Relaxed structures from a DFT study of CHOH adsorbed on Rh(111) precovered with 1.3 hfac per nm²

They can include metastable forms and reference structures, such as a clean host or a free molecule. Learned potentials proposed many of the starting structures, and made any amorphous part.

A slab (C11F12H4O5Rh100), relaxed in rev-vdW-DF2 with the first 50 atoms held:
132
Lattice="13.4753 0 0 -6.7377 11.67 0 0 0 25" pbc="T T F"
Rh 0 1.556 6
Rh 2.695 1.556 6
Rh 5.39 1.556 6
Rh 8.085 1.556 6
Rh 10.78 1.556 6
Rh -1.347 3.89 6
Rh 1.348 3.89 6
Rh 4.043 3.89 6
Rh 6.738 3.89 6
Rh 9.433 3.89 6
Rh -2.695 6.224 6
Rh 0 6.224 6
Rh 2.695 6.224 6
Rh 5.39 6.224 6
Rh 8.085 6.224 6
Rh -4.043 8.558 6
Rh -1.347 8.558 6
Rh 1.348 8.558 6
Rh 4.043 8.558 6
Rh 6.738 8.558 6
Rh -5.39 10.892 6
Rh -2.695 10.892 6
Rh 0 10.892 6
Rh 2.695 10.892 6
Rh 5.39 10.892 6
Rh 1.348 0.778 8.2
Rh 4.043 0.778 8.2
Rh 6.738 0.778 8.2
Rh 9.433 0.778 8.2
Rh 12.128 0.778 8.2
Rh 0 3.112 8.2
Rh 2.695 3.112 8.2
Rh 5.39 3.112 8.2
Rh 8.085 3.112 8.2
Rh 10.78 3.112 8.2
Rh -1.347 5.446 8.2
Rh 1.348 5.446 8.2
Rh 4.043 5.446 8.2
Rh 6.738 5.446 8.2
Rh 9.433 5.446 8.2
Rh -2.695 7.78 8.2
Rh 0 7.78 8.2
Rh 2.695 7.78 8.2
Rh 5.39 7.78 8.2
Rh 8.085 7.78 8.2
Rh -4.043 10.114 8.2
Rh -1.347 10.114 8.2
Rh 1.348 10.114 8.2
Rh 4.043 10.114 8.2
Rh 6.738 10.114 8.2
Rh 9.428 2.328 10.348
Rh 6.737 7.001 10.345
Rh -5.394 9.342 10.348
Rh -2.694 9.337 10.347
Rh 0.001 9.335 10.347
Rh 2.688 0.009 10.352
Rh 5.391 0.019 10.386
Rh 1.342 2.339 10.358
Rh 4.05 2.341 10.371
Rh 6.745 2.308 10.409
Rh 12.112 2.327 10.391
Rh -2.695 4.671 10.358
Rh 0.012 4.672 10.36
Rh 2.723 4.668 10.419
Rh 5.392 4.66 10.359
Rh 8.084 4.66 10.351
Rh -1.344 7 10.36
Rh 1.349 7.001 10.358
Rh 4.052 6.997 10.414
Rh 9.407 6.99 10.398
Rh 2.718 9.32 10.363
Rh 5.385 9.342 10.369
Rh 1.348 11.66 10.352
Rh 4.042 11.66 10.366
Rh 6.705 11.66 10.397
Rh 2.665 1.546 12.518
Rh -0.009 1.571 12.529
Rh 10.791 1.639 12.547
Rh -1.317 3.941 12.536
Rh 1.335 3.882 12.529
Rh 6.781 3.883 12.544
Rh 9.462 3.938 12.51
Rh -2.69 6.237 12.532
Rh 5.412 6.287 12.533
Rh -4.035 8.582 12.517
Rh -1.38 8.575 12.506
Rh 4.039 8.575 12.544
Rh 6.777 8.607 12.502
Rh -5.385 10.909 12.523
Rh -2.719 10.887 12.52
Rh -0.025 10.874 12.518
Rh 5.403 1.541 12.582
Rh 8.125 1.563 12.58
Rh 2.72 6.199 12.553
Rh 8.076 6.246 12.596
Rh 1.302 8.584 12.609
Rh 2.64 10.868 12.552
Rh 0.014 6.248 12.678
Rh 4.062 3.882 12.753
Rh 5.36 10.899 12.784
C 0.919 7.322 14.134
O 9.532 1.284 14.238
O 6.632 5.947 14.239
C 6.439 4.582 14.467
C 2.963 11.587 14.474
O 5.094 1.831 14.564
O 2.136 6.754 14.64
O 4.251 8.813 14.567
C 4.984 4.278 14.669
C 4.409 11.262 14.696
C 4.429 2.957 14.758
C 4.943 9.934 14.769
H 2.724 7.485 14.968
H 0.293 7.693 14.965
H 11.716 0.379 15.206
H 4.419 5.077 15.166
F 2.479 1.678 15.317
F 8.678 4.444 15.331
F 6.908 8.658 15.272
F 0.72 11.498 15.337
C 7.381 4.125 15.595
C 2.006 11.165 15.602
C 3.211 2.767 15.676
F 2.38 3.835 15.687
C 6.159 9.716 15.678
F 6.972 10.794 15.75
F 7.32 2.806 15.829
F 2.036 9.833 15.852
F 7.049 4.764 16.748
F 9.089 0.121 16.754
F 3.631 2.563 16.944
F 5.733 9.44 16.933

A slab (C11F12H4O5Rh100), relaxed in rev-vdW-DF2 with the first 50 atoms held:
132
Lattice="13.4753 0 0 -6.7377 11.67 0 0 0 25" pbc="T T F"
Rh 0 1.556 6
Rh 2.695 1.556 6
Rh 5.39 1.556 6
Rh 8.085 1.556 6
Rh 10.78 1.556 6
Rh -1.347 3.89 6
Rh 1.348 3.89 6
Rh 4.043 3.89 6
Rh 6.738 3.89 6
Rh 9.433 3.89 6
Rh -2.695 6.224 6
Rh 0 6.224 6
Rh 2.695 6.224 6
Rh 5.39 6.224 6
Rh 8.085 6.224 6
Rh -4.043 8.558 6
Rh -1.347 8.558 6
Rh 1.348 8.558 6
Rh 4.043 8.558 6
Rh 6.738 8.558 6
Rh -5.39 10.892 6
Rh -2.695 10.892 6
Rh 0 10.892 6
Rh 2.695 10.892 6
Rh 5.39 10.892 6
Rh 1.348 0.778 8.2
Rh 4.043 0.778 8.2
Rh 6.738 0.778 8.2
Rh 9.433 0.778 8.2
Rh 12.128 0.778 8.2
Rh 0 3.112 8.2
Rh 2.695 3.112 8.2
Rh 5.39 3.112 8.2
Rh 8.085 3.112 8.2
Rh 10.78 3.112 8.2
Rh -1.347 5.446 8.2
Rh 1.348 5.446 8.2
Rh 4.043 5.446 8.2
Rh 6.738 5.446 8.2
Rh 9.433 5.446 8.2
Rh -2.695 7.78 8.2
Rh 0 7.78 8.2
Rh 2.695 7.78 8.2
Rh 5.39 7.78 8.2
Rh 8.085 7.78 8.2
Rh -4.043 10.114 8.2
Rh -1.347 10.114 8.2
Rh 1.348 10.114 8.2
Rh 4.043 10.114 8.2
Rh 6.738 10.114 8.2
Rh 2.702 4.669 10.347
Rh 5.381 0.002 10.373
Rh -1.343 2.341 10.36
Rh 1.353 2.326 10.351
Rh 4.045 2.323 10.36
Rh 6.708 2.319 10.395
Rh 9.427 2.338 10.353
Rh -2.692 4.671 10.355
Rh 0.028 4.657 10.397
Rh 5.376 4.669 10.413
Rh 8.076 4.665 10.36
Rh -4.04 7.005 10.364
Rh -1.351 6.998 10.355
Rh 1.354 7.008 10.351
Rh 4.048 7.01 10.368
Rh 6.72 6.994 10.376
Rh -2.703 9.345 10.381
Rh -0.011 9.335 10.378
Rh 2.721 9.326 10.384
Rh 5.396 9.329 10.367
Rh 8.078 9.331 10.355
Rh -4.054 11.639 10.404
Rh -6.727 11.664 10.351
Rh 1.354 11.667 10.353
Rh 4.066 11.661 10.381
Rh 2.652 1.543 12.548
Rh -0.026 1.612 12.513
Rh 8.101 1.578 12.53
Rh 10.761 1.593 12.523
Rh -1.353 3.926 12.525
Rh 4.04 3.944 12.537
Rh 6.746 3.877 12.53
Rh 9.442 3.91 12.531
Rh 0.01 6.231 12.514
Rh 8.07 6.191 12.525
Rh 2.666 6.264 12.504
Rh -1.282 8.582 12.536
Rh 1.358 8.581 12.515
Rh 0.046 10.907 12.505
Rh 2.71 10.919 12.515
Rh 5.386 10.983 12.547
Rh 1.372 3.91 12.597
Rh 5.404 6.234 12.591
Rh -4.03 8.514 12.618
Rh 6.783 8.531 12.565
Rh -5.419 10.883 12.586
Rh -2.716 10.905 12.559
Rh -2.686 6.252 12.662
Rh 4.058 8.583 12.74
Rh 5.377 1.545 12.776
C -3.07 7.585 14.136
O 2.811 3.602 14.241
O 6.613 10.63 14.244
C 2.989 2.236 14.474
C 6.405 9.27 14.478
O 5.047 6.533 14.574
O -1.931 8.312 14.612
O -2.424 11.124 14.581
C 4.439 1.911 14.689
C 4.944 8.981 14.656
C 4.99 0.587 14.772
C 4.384 7.662 14.753
H -2.189 9.221 14.937
H -3.678 7.22 14.981
H 5.006 2.705 15.192
H 4.385 9.785 15.151
F 0.742 2.111 15.323
F 2.41 6.412 15.285
F 0.191 10.967 15.333
C 2.038 1.798 15.6
F -4.966 9.381 15.629
C 6.201 0.391 15.693
F 7.037 1.452 15.721
C 3.152 7.487 15.655
F 7.444 7.474 15.716
F 2.335 8.57 15.658
C 7.281 8.816 15.662
F 2.098 0.482 15.854
F 2.361 2.454 16.747
F 6.704 9.196 16.832
F 3.553 7.277 16.927
F 5.771 0.174 16.958

A slab (C11F12H4O5Rh100), relaxed in rev-vdW-DF2 with the first 50 atoms held:
132
Lattice="13.4753 0 0 -6.7377 11.67 0 0 0 25" pbc="T T F"
Rh 0 1.556 6
Rh 2.695 1.556 6
Rh 5.39 1.556 6
Rh 8.085 1.556 6
Rh 10.78 1.556 6
Rh -1.347 3.89 6
Rh 1.348 3.89 6
Rh 4.043 3.89 6
Rh 6.738 3.89 6
Rh 9.433 3.89 6
Rh -2.695 6.224 6
Rh 0 6.224 6
Rh 2.695 6.224 6
Rh 5.39 6.224 6
Rh 8.085 6.224 6
Rh -4.043 8.558 6
Rh -1.347 8.558 6
Rh 1.348 8.558 6
Rh 4.043 8.558 6
Rh 6.738 8.558 6
Rh -5.39 10.892 6
Rh -2.695 10.892 6
Rh 0 10.892 6
Rh 2.695 10.892 6
Rh 5.39 10.892 6
Rh 1.348 0.778 8.2
Rh 4.043 0.778 8.2
Rh 6.738 0.778 8.2
Rh 9.433 0.778 8.2
Rh 12.128 0.778 8.2
Rh 0 3.112 8.2
Rh 2.695 3.112 8.2
Rh 5.39 3.112 8.2
Rh 8.085 3.112 8.2
Rh 10.78 3.112 8.2
Rh -1.347 5.446 8.2
Rh 1.348 5.446 8.2
Rh 4.043 5.446 8.2
Rh 6.738 5.446 8.2
Rh 9.433 5.446 8.2
Rh -2.695 7.78 8.2
Rh 0 7.78 8.2
Rh 2.695 7.78 8.2
Rh 5.39 7.78 8.2
Rh 8.085 7.78 8.2
Rh -4.043 10.114 8.2
Rh -1.347 10.114 8.2
Rh 1.348 10.114 8.2
Rh 4.043 10.114 8.2
Rh 6.738 10.114 8.2
Rh 1.347 2.328 10.345
Rh -0.01 4.671 10.348
Rh 2.697 4.671 10.344
Rh -1.348 11.664 10.349
Rh -1.335 2.319 10.387
Rh 4.014 2.317 10.396
Rh 6.738 2.331 10.352
Rh 9.44 2.34 10.387
Rh 5.396 4.67 10.35
Rh 8.088 4.672 10.368
Rh 10.761 4.66 10.375
Rh -1.353 7.007 10.366
Rh 1.341 7.013 10.355
Rh 4.057 7.009 10.354
Rh 6.765 7 10.422
Rh 9.434 6.997 10.365
Rh -2.698 9.331 10.352
Rh -0.035 9.332 10.394
Rh 2.696 9.339 10.356
Rh 5.405 9.337 10.374
Rh 8.083 9.311 10.404
Rh -4.048 11.662 10.35
Rh 1.353 11.666 10.357
Rh 4.065 11.655 10.388
Rh 6.74 11.657 10.363
Rh 8.065 1.531 12.526
Rh -0.001 1.644 12.547
Rh 5.385 1.562 12.524
Rh 10.785 1.554 12.521
Rh -1.343 3.911 12.518
Rh 1.357 3.947 12.507
Rh 4.038 3.904 12.519
Rh 6.704 3.871 12.511
Rh 0.026 6.218 12.517
Rh 2.708 6.228 12.516
Rh 5.369 6.211 12.524
Rh 1.365 8.54 12.51
Rh 4.019 8.549 12.513
Rh -4.026 8.616 12.543
Rh -2.687 10.948 12.486
Rh 2.7 10.907 12.523
Rh 2.666 1.586 12.6
Rh 9.433 3.875 12.581
Rh -2.649 6.216 12.565
Rh 6.747 8.562 12.576
Rh -5.357 10.899 12.562
Rh 0.013 10.908 12.643
Rh 8.093 6.2 12.732
Rh -1.344 8.593 12.774
Rh 5.4 10.905 12.759
O 1.225 1.316 14.249
C -0.271 9.67 14.224
O -2.879 8.247 14.3
C -3.064 6.879 14.492
C -5.71 11.619 14.479
O 9.086 4.131 14.564
O 6.454 8.87 14.568
H 0.644 9.12 14.573
C 8.955 6.575 14.67
C 6.309 11.314 14.674
C 8.411 5.251 14.755
C 5.765 9.986 14.752
H 8.372 7.376 15.144
H -1.741 10.524 15.15
H 12.478 0.439 15.173
F 6.481 3.937 15.295
F 3.826 8.686 15.3
O -0.885 10.082 15.345
F -0.857 6.822 15.446
F -3.493 11.551 15.417
F 6.325 6.095 15.633
C -2.135 6.393 15.622
C -4.8 11.189 15.64
F -2.099 5.053 15.737
C 7.179 5.05 15.653
C 4.548 9.78 15.666
F 3.705 10.839 15.684
F -4.815 9.869 15.878
F 1.563 0.147 16.78
F -2.56 6.896 16.809
F 7.583 4.871 16.93
F 4.969 9.571 16.933

A slab (C11F12H4O5Rh100), relaxed in rev-vdW-DF2 with the first 50 atoms held:
132
Lattice="13.4753 0 0 -6.7377 11.67 0 0 0 25" pbc="T T F"
Rh 0 1.556 6
Rh 2.695 1.556 6
Rh 5.39 1.556 6
Rh 8.085 1.556 6
Rh 10.78 1.556 6
Rh -1.347 3.89 6
Rh 1.348 3.89 6
Rh 4.043 3.89 6
Rh 6.738 3.89 6
Rh 9.433 3.89 6
Rh -2.695 6.224 6
Rh 0 6.224 6
Rh 2.695 6.224 6
Rh 5.39 6.224 6
Rh 8.085 6.224 6
Rh -4.043 8.558 6
Rh -1.347 8.558 6
Rh 1.348 8.558 6
Rh 4.043 8.558 6
Rh 6.738 8.558 6
Rh -5.39 10.892 6
Rh -2.695 10.892 6
Rh 0 10.892 6
Rh 2.695 10.892 6
Rh 5.39 10.892 6
Rh 1.348 0.778 8.2
Rh 4.043 0.778 8.2
Rh 6.738 0.778 8.2
Rh 9.433 0.778 8.2
Rh 12.128 0.778 8.2
Rh 0 3.112 8.2
Rh 2.695 3.112 8.2
Rh 5.39 3.112 8.2
Rh 8.085 3.112 8.2
Rh 10.78 3.112 8.2
Rh -1.347 5.446 8.2
Rh 1.348 5.446 8.2
Rh 4.043 5.446 8.2
Rh 6.738 5.446 8.2
Rh 9.433 5.446 8.2
Rh -2.695 7.78 8.2
Rh 0 7.78 8.2
Rh 2.695 7.78 8.2
Rh 5.39 7.78 8.2
Rh 8.085 7.78 8.2
Rh -4.043 10.114 8.2
Rh -1.347 10.114 8.2
Rh 1.348 10.114 8.2
Rh 4.043 10.114 8.2
Rh 6.738 10.114 8.2
Rh 6.741 2.334 10.345
Rh 2.696 4.67 10.349
Rh 5.395 4.672 10.35
Rh -2.689 9.335 10.339
Rh -1.346 11.663 10.349
Rh 1.352 2.329 10.355
Rh 4.066 2.314 10.4
Rh 9.421 2.335 10.409
Rh 12.118 2.323 10.359
Rh -0.005 4.671 10.354
Rh 8.088 4.677 10.371
Rh 10.761 4.659 10.376
Rh -1.353 6.998 10.36
Rh 1.345 7.021 10.386
Rh 4.046 7.011 10.354
Rh 6.763 6.996 10.396
Rh 9.429 6.995 10.357
Rh -5.378 9.333 10.39
Rh -0.004 9.313 10.407
Rh 2.692 9.343 10.37
Rh 5.4 9.337 10.357
Rh -6.728 11.659 10.373
Rh -4.053 11.665 10.373
Rh 1.352 11.662 10.358
Rh 4.024 11.657 10.397
Rh 0.009 1.575 12.524
Rh 2.696 1.576 12.534
Rh 8.081 1.624 12.53
Rh 10.797 1.558 12.526
Rh -1.329 3.891 12.525
Rh 1.347 3.893 12.521
Rh 4.026 3.908 12.519
Rh 6.697 3.932 12.504
Rh 0.009 6.204 12.52
Rh 2.701 6.212 12.519
Rh 5.369 6.236 12.522
Rh -4.033 8.612 12.5
Rh 4.066 8.552 12.512
Rh 6.736 8.572 12.523
Rh -2.706 10.936 12.496
Rh 5.398 10.902 12.53
Rh 5.412 1.578 12.598
Rh 9.452 3.902 12.584
Rh -2.667 6.226 12.578
Rh -1.378 8.576 12.572
Rh 1.338 8.552 12.588
Rh -0.034 10.886 12.555
Rh 2.69 10.904 12.747
Rh 8.086 6.238 12.751
Rh -5.389 10.907 12.786
O 6.848 1.292 14.239
O -2.924 8.341 14.306
C -3.071 6.952 14.487
C 0.316 11.6 14.469
O 9.083 4.164 14.568
O 1.681 8.859 14.568
C 8.959 6.611 14.687
C -5.346 10.816 14.676
C 1.774 11.309 14.667
C 8.417 5.286 14.765
C 2.339 9.991 14.754
H -3.929 9.527 15.051
H 9.069 0.446 15.16
H 8.372 7.389 15.191
F 6.446 4.024 15.281
F 4.299 8.728 15.322
H -6.061 11.432 15.251
F -0.841 6.902 15.373
F -1.912 11.482 15.361
O -4.606 10.131 15.499
C -2.115 6.499 15.603
C -0.614 11.139 15.604
C 7.185 5.095 15.666
F 6.367 6.175 15.687
C 3.56 9.813 15.671
F 4.39 10.888 15.672
F -2.1 5.162 15.77
F -0.576 9.814 15.815
F 6.478 0.082 16.763
F -2.498 7.054 16.785
F 7.59 4.866 16.934
F 3.146 9.622 16.942
